Computed values

When hexagonal Sn₂CoTa₆ (space group P-62m) is calculated with r2SCAN, the average Bader volume of Ta is 17.0 Å³, the average Bader volume of Co is 14.9 Å³ and the average Bader volume of Sn is 22.3 Å³.